Calculated properties

Formula  Space group  Case  Functional  Remark  Result
B4 zinc(II) oxide  -  hydrogen interstitial adjacent to a sodium atom occupying a zinc lattice site (H_i–Na_Zn), charge 0, Cs symmetry, local vibrational mode: the highest of 4, mainly a stretch of O-H  PBEsol at r2SCAN's lattice  -  harmonic vibrational wavenumber 3400 cm^-1
α-quartz silicon dioxide  -  hydrogen interstitial adjacent to a sulfur atom occupying an oxygen lattice site (H_i–S_O), charge +1, C1 symmetry, local vibrational mode: the 2nd highest of 2, a bend or wag of H across its bond to S, in a phonon gap  PBEsol at r2SCAN's lattice  its lab check passed, but had no case like this; may lie within the host's longitudinal optical band  harmonic vibrational wavenumber 867 cm^-1
Si(100)-(2×1) with the dangling bond of each dimer atom saturated by H  -  band of the Si-H stretch of SiH bonded to three Si (one mode per cell) at the reacting site before the step Si-H* + Hf(NEtMe)4 → Si-NEtMe* + HfH(NEtMe)3, computational cell 1.2 nm² in area  rev-vdW-DF2  -  ω_harm 2081 cm^-1
β-Si3N4(0001) functionalized with NH2 at 6.0/nm² and NH at 6.0/nm²  -  band of the rock of NH2 bonded to Si (mixed with the rock of CH2 bonded to C and N; rock of CH3 bonded to C; the 3rd highest in wavenumber of 3 such; one mode per cell) at the reacting site after the step N-H* + Hf(NEtMe)4 → N-Hf(NEtMe)3* + HNEtMe, computational cell 1.5 nm² in area  r2SCAN+rVV10  such values missed their lab check in r2SCAN+rVV10; the product may have lower forms  ω_harm 796 cm^-1
m-hafnia  -  nitrogen atom occupying an oxygen lattice site adjacent to an aluminum atom occupying a hafnium lattice site (N_O–Al_Hf), charge +3, at a 3-fold site of O, C1 symmetry, local vibrational mode: the 2nd highest of 2, an asymmetric O-N-O stretch  PBEsol at r2SCAN's lattice  its lab check passed, but had no case like this  harmonic vibrational wavenumber 980 cm^-1
4H-SiC  P63mc  Ti on Si's site next to interstitial C, 4H polytype, charge -2, Cs symmetry, local vibrational mode: the highest of 2, mainly a stretch of C-C  RPBE at r2SCAN's lattice  -  harmonic vibrational wavenumber 1322 cm^-1
rutile stannic oxide  P42/mnm  hydrogen interstitial adjacent to a missing tin atom (H_i–v_Sn), charge -3, C1 but nearly Cs symmetry, local vibrational mode: the 3rd highest of 3 found about its light atoms, mostly of atoms other than the defect's H, in a phonon gap  HSE06 at r2SCAN's lattice  its lab check passed, but had no case like this; further local modes may be missing  harmonic vibrational wavenumber 415 cm^-1
gaseous BiF2  -  name: bismuth difluoride  ωB97X-D3(BJ)  -  ω_harm (mode 1 of 3, numbered by increasing wavenumber) 175 cm^-1; ω_harm (mode 2 of 3, numbered by increasing wavenumber) 568 cm^-1; ω_harm (mode 3 of 3, numbered by increasing wavenumber) 588 cm^-1
diamond-cubic Ge  Fd-3m  interstitial H next to interstitial H, at the measured lattice, charge 0, Cs symmetry, local vibrational mode: the 3rd highest of 4, mainly a rattling of the whole H2 molecule  PBEsol  the cell may be too small  harmonic mode frequency ω (64-site supercell, Brillouin zone sampled at one point) 685 cm^-1
clean Si0.5Ge0.5(001)-2×1  -  band of the wag of AsH2 bonded to Si (one mode per cell) at the reacting site after the step AsH3(g) → AsH2* + H* (at the two atoms of one dimer (bare Si and bare Si)), computational cell 2.5 nm² in area  PBEsol  the product may have lower forms  ω_harm 559 cm^-1
hydroxylated α-Al2O3(0001), with 15.3 bridging OH per nm²  -  band of the O-H stretch of OH bonded to two Al (the higher in wavenumber of 2 such; 3 modes per cell) at the reacting site before the step O-H* + SiMe3(NMe2) → O-SiMe3* + HNMe2, 1.4 nm² cell  PBEsol  such values missed their lab check in r2SCAN+rVV10  intensity-weighted mean harmonic frequency 3757 cm^-1
wurtzite gallium(III) nitride  -  nitrogen interstitial adjacent to the hydrogen interstitial (N_i–H_i), charge 0, C1 symmetry, local vibrational mode: the 7th highest of 8, in a phonon gap  r²SCAN  its lab check passed, but had no case like this  harmonic vibrational wavenumber 479 cm^-1; harmonic wavenumber with deuterium substituted for the hydrogen atom of the defect 470 cm^-1; localised-mode wavenumber in the harmonic approximation for ¹⁵N rather than ¹⁴N on the defect's N site 475 cm^-1; harmonic LVM frequency for ¹⁵N instead of ¹⁴N at one nitrogen located 1.02 Å from the defect hydrogen 472 cm^-1
gaseous CoBr2⁻  -  triplet, anion of: cobalt dibromide  ωB97X-D3(BJ)  -  ω_harm (mode 1 of 4, numbered by increasing wavenumber) 78 cm^-1; ω_harm (mode 2 of 4, numbered by increasing wavenumber) 79 cm^-1; ω_harm (mode 3 of 4, numbered by increasing wavenumber) 178 cm^-1; ω_harm (mode 4 of 4, numbered by increasing wavenumber) 324 cm^-1
2H-molybdenum disulphide  P63/mmc  chlorine atom occupying a sulfur lattice site adjacent to a carbon atom occupying a sulfur lattice site (Cl_S–C_S), 2H polytype, at the measured lattice, charge -1, C3v symmetry, local vibrational mode: the highest of 2, 2-fold degenerate  r²SCAN  -  harmonic vibrational wavenumber 644 cm^-1; wavenumber ν̃ in the harmonic approximation from the smaller displacement set of the XC functional comparison 649 cm^-1; vibrational frequency in the harmonic approximation with the defect's C labelled as ¹³C rather than ¹²C 621 cm^-1
Cu(111) with no preadsorbed species  -  band of the skeletal bend at NH bonded to C and two Cu (mixed with the bend of NH bonded to C and two Cu; one mode per cell) at the reacting site after the step aniline → NHPh* + H* (aniline dissociates at a bond to H), computational cell 0.9 nm² in area  rev-vdW-DF2  such values missed their lab check in r2SCAN+rVV10; the product may have lower forms  ω_harm 462 cm^-1
bixbyite indium(III) oxide  -  nitrogen interstitial (N_i), charge +1, C1 symmetry, local vibrational mode: the only one, mainly a stretch of O-N  HSE06 at r2SCAN's lattice  its lab check passed, but had no case like this  harmonic vibrational wavenumber 1577 cm^-1